1. Mg2Cd3S5 [R-3m], +2% biaxial strain in the (10-10) plane, other dimensions held: r2SCAN meta-GGA total energy per atom referenced to zero strain 8.805 meV/atom, mean in-plane stress (negative in compression) 3.488 GPa
2. Zn2Si2Bi3Sb [C2]: r2SCAN meta-GGA compression modulus 49 GPa